First-principles data

BEEF-vdW on rescaled rev-vdW-DF2 geometries gives Ga substituting for one Si atom at a depth of 2.5 Å in Ni/Si-terminated NiSi(111) (lattice parameters b < a < c) (remark: the same calculation in rev-vdW-DF2 missed its lab check on pure metals) a substitution energy of Ga for Si (Ga referenced to gas-phase GaH3 minus 3/2 H2, Si to solid Si) of -1.02 eV and a segregation energy E_seg with respect to the same type of site at a depth of 4.9 Å (negative if this site is favoured) of 0.09 eV.

r2SCAN+rVV10 on rescaled rev-vdW-DF2 geometries predicts that Ru in place of one Si atom 4.2 Å below the Si-terminated MnP-type RhSi(011) surface (axes b < a < c) (remark: the same calculation in rev-vdW-DF2 missed its lab check on pure metals) has an E_sub (Ru replacing Si, solid Ru and Si as references) of 4.17 eV.

rev-vdW-DF2 gives stepped Ru(10-15) with one Ru atom at a depth of 3.9 Å replaced by Ta (remark: this method missed its lab check on pure metals) an E_sub (Ta replacing Ru, solid Ta and Ru as references) of -0.88 eV.

r2SCAN+rVV10 on rescaled rev-vdW-DF2 geometries predicts that the RuAl(100) slab with one C atom substituted at the Ru site 4.3 Å below its Al-terminated surface (structural relaxation displaces carbon from the site) (remark: the same calculation in rev-vdW-DF2 missed its lab check on pure metals) has an E_sub (C from CH4(g) − 2 H2(g), Ru to Ru(s)) of 4.22 eV.

rev-vdW-DF2 predicts that the TaSi2(10-12) slab with one W atom substituted at the Ta site 4.2 Å below its Si-terminated surface (remark: this method missed its lab check on pure metals) has an E_sub (W replacing Ta, solid W and Ta as references) of 0.60 eV.

RPBE on rescaled rev-vdW-DF2 geometries predicts that Ag-substituted CoAl(110) (one Al replaced in the terminating Al/Co plane) (remark: the same calculation in rev-vdW-DF2 missed its lab check on pure metals) has an E_sub (Ag replacing Al, solid Ag and Al as references) of 1.81 eV and a segregation energy E_seg with respect to the same type of site at a depth of 4.1 Å (negative if this site is favoured) of -1.08 eV.

rev-vdW-DF2 predicts that Ru substituting for one Ni atom at a depth of 2.1 Å in Al/Ni-terminated NiAl(110) (remark: this method missed its lab check on pure metals) has an incorporation energy of Ru in place of Ni with respect to crystalline Ru and ferromagnetic crystalline Ni of 0.14 eV and a segregation energy E_seg with respect to the same type of site at a depth of 4.2 Å (negative if this site is favoured) of 0.12 eV.

BEEF-vdW on rescaled rev-vdW-DF2 geometries gives Br in place of one Si atom in the top plane of the Si-terminated hexagonal MoSi2(10-11) surface (Br relaxes off the site) (remark: the same calculation in rev-vdW-DF2 missed its lab check on pure metals) an E_sub (Br from HBr(g) − ½H2(g), Si to Si(s)) of -0.43 eV and a segregation energy E_seg with respect to the same type of site at a depth of 4.5 Å (negative if this site is favoured) of -5.03 eV.

rev-vdW-DF2 predicts that Hf_Cu in the outermost atomic layer of Cu(111) (remark: this method missed its lab check on pure metals) has an E_sub (Hf replacing Cu, solid Hf and Cu as references) of 0.27 eV and a segregation energy E_seg with respect to the same type of site at a depth of 4.1 Å (negative if this site is favoured) of -0.01 eV.

RPBE on rescaled rev-vdW-DF2 geometries predicts that a single indium solute atom on a substitutional site 4.5 Å below the (111) surface of palladium (remark: the same calculation in rev-vdW-DF2 missed its lab check on pure metals) has a substitution energy of In for Pd (In referenced to gas-phase InH3 minus 3/2 H2, Pd to solid Pd) of -3.60 eV.

BEEF-vdW on rescaled rev-vdW-DF2 geometries gives Ti in place of one Si atom 2.1 Å below the Sc-terminated ScSi(010) surface (axes c < a < b, Ti relaxes off the site) (remark: the same calculation in rev-vdW-DF2 missed its lab check on pure metals; a host atom moved far off its site) an E_sub (Ti replacing Si, solid Ti and Si as references) of 2.86 eV.

r2SCAN+rVV10 on rescaled rev-vdW-DF2 geometries gives Mo in place of one Al atom 4.0 Å below the Al-terminated Al3Ta(110) surface (remark: the same calculation in rev-vdW-DF2 missed its lab check on pure metals) an E_sub (Mo replacing Al, solid Mo and Al as references) of 1.54 eV.